NaCl-type TmBi, negative charge carriers (e⁻) / HSE06 / Seebeck coefficient at 900 K (doping 1e+18 per cm³): -15 μV/K / Seebeck coefficient at 900 K (doping 1e+19 per cm³): -15 μV/K / Seebeck coefficient at 900 K (doping 1e+20 per cm³): -17 μV/K / Seebeck coefficient at 900 K (doping 1e+21 per cm³): -26 μV/K
Ag<sub>4</sub>CdGe<sub>2</sub>S<sub>7</sub> (space group Cc), hole carriers / r²SCAN + SOC (remark: The undoped crystal's own electrons and holes change the coefficient by 10 μV/K or more up to 10¹⁸ per cm³ at 900 K, and the second set's often at heavier doping and lower temperature too. Those values hang on the gap, and on giving electrons and holes the same relaxation time. r2SCAN usually makes a gap too narrow. HSE06 gives these bands a gap of 1.85 eV) / Seebeck coefficient at 900 K (doping 1e+18 per cm³): 583 μV/K / Seebeck coefficient at 900 K (doping 1e+19 per cm³): 525 μV/K / Seebeck coefficient at 900 K (doping 1e+20 per cm³): 329 μV/K / Seebeck coefficient at 900 K (doping 1e+21 per cm³): 138 μV/K
HfZrO<sub>4</sub> (space group Cmmm), negative charge carriers (e⁻) / r²SCAN + SOC / Seebeck coefficient at 900 K (doping 1e+18 per cm³): -766 μV/K / Seebeck coefficient at 900 K (doping 1e+19 per cm³): -567 μV/K / Seebeck coefficient at 900 K (doping 1e+20 per cm³): -371 μV/K / Seebeck coefficient at 900 K (doping 1e+21 per cm³): -190 μV/K
CuGaS<sub>2</sub> (space group Pmn2<sub>1</sub>), hole carriers / HSE06 + SOC / Seebeck coefficient at 900 K (doping 1e+18 per cm³): 291 μV/K / Seebeck coefficient at 900 K (doping 1e+19 per cm³): 424 μV/K / Seebeck coefficient at 900 K (doping 1e+20 per cm³): 233 μV/K / Seebeck coefficient at 900 K (doping 1e+21 per cm³): 61 μV/K
MgBe2As2 (space group P-3m1), electrons / HSE06 + SOC / Seebeck coefficient at 900 K (doping 1e+18 per cm³): -506 μV/K / Seebeck coefficient at 900 K (doping 1e+19 per cm³): -344 μV/K / Seebeck coefficient at 900 K (doping 1e+20 per cm³): -162 μV/K
In<sub>4</sub>Sn<sub>3</sub>O<sub>12</sub> (space group P1), hole carriers / r²SCAN + SOC (remark: The holes are so heavy that they may hop rather than move in bands, which the calculation assumes) / Seebeck coefficient at 900 K (doping 1e+18 per cm³): 865 μV/K / Seebeck coefficient at 900 K (doping 1e+19 per cm³): 668 μV/K / Seebeck coefficient at 900 K (doping 1e+20 per cm³): 470 μV/K / Seebeck coefficient at 900 K (doping 1e+21 per cm³): 272 μV/K
BaSrAs<sub>2</sub> (space group P-62m), hole carriers / HSE06 + SOC / Seebeck coefficient at 900 K (doping 1e+18 per cm³): 137 μV/K / Seebeck coefficient at 900 K (doping 1e+19 per cm³): 412 μV/K / Seebeck coefficient at 900 K (doping 1e+20 per cm³): 235 μV/K / Seebeck coefficient at 900 K (doping 1e+21 per cm³): 90 μV/K
HgGa<sub>4</sub>P<sub>4</sub>Se (space group R3m), negative charge carriers (e⁻) / HSE06 + SOC / Seebeck coefficient at 900 K (doping 1e+18 per cm³): -591 μV/K / Seebeck coefficient at 900 K (doping 1e+19 per cm³): -403 μV/K / Seebeck coefficient at 900 K (doping 1e+20 per cm³): -251 μV/K / Seebeck coefficient at 900 K (doping 1e+21 per cm³): -118 μV/K
Ba2HoTaO6 (space group I4/m), holes / r²SCAN + SOC / Seebeck coefficient at 900 K (doping 1e+18 per cm³): 876 μV/K / Seebeck coefficient at 900 K (doping 1e+19 per cm³): 677 μV/K / Seebeck coefficient at 900 K (doping 1e+20 per cm³): 479 μV/K / Seebeck coefficient at 900 K (doping 1e+21 per cm³): 281 μV/K
AgCuCdSiS4 (space group I-4), holes / r²SCAN + SOC (remark: The undoped crystal's own electrons and holes change the coefficient by 10 μV/K or more up to 10¹⁸ per cm³ at 900 K, and the second set's often at heavier doping and lower temperature too. Those values hang on the gap, and on giving electrons and holes the same relaxation time. r2SCAN usually makes a gap too narrow. HSE06 gives these bands a gap of 2.10 eV) / Seebeck coefficient at 900 K (doping 1e+18 per cm³): 785 μV/K / Seebeck coefficient at 900 K (doping 1e+19 per cm³): 611 μV/K / Seebeck coefficient at 900 K (doping 1e+20 per cm³): 413 μV/K / Seebeck coefficient at 900 K (doping 1e+21 per cm³): 220 μV/K
pentahydrite (MgSO<sub>4</sub>·5H<sub>2</sub>O), hole carriers / r²SCAN + SOC (remark: The holes are so heavy that they may hop rather than move in bands, which the calculation assumes) / Seebeck coefficient at 900 K (doping 1e+18 per cm³): 882 μV/K / Seebeck coefficient at 900 K (doping 1e+19 per cm³): 683 μV/K / Seebeck coefficient at 900 K (doping 1e+20 per cm³): 485 μV/K / Seebeck coefficient at 900 K (doping 1e+21 per cm³): 288 μV/K
layered LiRhO2 (space group R-3m), holes / r²SCAN + SOC / Seebeck coefficient at 900 K (doping 1e+18 per cm³): 896 μV/K / Seebeck coefficient at 900 K (doping 1e+19 per cm³): 700 μV/K / Seebeck coefficient at 900 K (doping 1e+20 per cm³): 502 μV/K / Seebeck coefficient at 900 K (doping 1e+21 per cm³): 304 μV/K
C10H26O6P2Sn (space group P-1), electrons / r²SCAN + SOC / Seebeck coefficient at 900 K (doping 1e+18 per cm³): -743 μV/K / Seebeck coefficient at 900 K (doping 1e+19 per cm³): -545 μV/K / Seebeck coefficient at 900 K (doping 1e+20 per cm³): -346 μV/K / Seebeck coefficient at 900 K (doping 1e+21 per cm³): -142 μV/K
MgSe (space group R3m), negative charge carriers (e⁻) / r²SCAN + SOC / Seebeck coefficient at 900 K (doping 1e+18 per cm³): -443 μV/K / Seebeck coefficient at 900 K (doping 1e+19 per cm³): -250 μV/K / Seebeck coefficient at 900 K (doping 1e+20 per cm³): -94 μV/K
CaFe2O4-type CaGa<sub>2</sub>O<sub>4</sub>, negative charge carriers (e⁻) / r²SCAN + SOC / Seebeck coefficient at 900 K (doping 1e+18 per cm³): -493 μV/K / Seebeck coefficient at 900 K (doping 1e+19 per cm³): -298 μV/K / Seebeck coefficient at 900 K (doping 1e+20 per cm³): -125 μV/K
CdZnTeSe (space group R3m), hole carriers / HSE06 + SOC / Seebeck coefficient at 900 K (doping 1e+18 per cm³): 588 μV/K / Seebeck coefficient at 900 K (doping 1e+19 per cm³): 392 μV/K / Seebeck coefficient at 900 K (doping 1e+20 per cm³): 216 μV/K / Seebeck coefficient at 900 K (doping 1e+21 per cm³): 83 μV/K